Calculated properties

RPBE on rescaled r²SCAN geometries predicts that N at a vacancy trap on the Ti sublattice of RuTi intermetallic [Pm-3m] (remark: not checked against measurements) has a base-10 logarithm of the number of vacancies per host atom needed to bind half of the nitrogen atoms at 100 °C of -5.8, a base-10 logarithm of the number of vacancies per host atom needed to bind half of the nitrogen atoms at 400 °C of -3.7 and a base-10 logarithm of the number of vacancies per host atom needed to bind half of the nitrogen atoms at 800 °C of -2.7.
r²SCAN predicts that N at a vacancy trap on the W sublattice of WSi2 (tungsten silicide) [I4/mmm] (remark: not checked against measurements) has a base-10 logarithm of the number of vacancies per host atom needed to bind half of the nitrogen atoms at 100 °C of -37.2, a base-10 logarithm of the number of vacancies per host atom needed to bind half of the nitrogen atoms at 400 °C of -21.1 and a base-10 logarithm of the number of vacancies per host atom needed to bind half of the nitrogen atoms at 800 °C of -13.6.